{"compound": "thermal ALD of Ru on Ru(0001) from Ru(cod)(CO)3, then N2O", "system": "doses: 10 Pa for 2 s then 100 Pa for 10 s, with 5 s purges, cod: 1,5-cyclooctadiene", "method": "a mean-field microkinetic model on rev-vdW-DF2 (worse than guessing on published processes)", "remark": "this model missed its lab check; the model has no sink for the precursor's carbon, so any that stays limits growth; self-limited growth", "net areal density of Ru atoms added per cycle at 400 °C [atoms/nm²]": 2.3}